Formula & Symmetry & System & Theory & Remark & Isotropic hyperfine coupling constant a_iso for ¹¹⁵In [MHz] & b(¹¹⁵In) (A∥ = a + 2b) [MHz] \\
\hline
bixbyite In2O3 & Ia-3 & Co on In's site, charge +1, spin 1/2, on the In site with 6 O at a mean 2.18 Å, about S6 symmetry, nucleus: In with 6 O at 2.12 to 2.27 Å, 3.3 Å from the atom with the most spin, mean of 6 alike & PBEsol on HSE06 geometries & the isotropic part lacks core polarization & -7.88 & 1.84 \\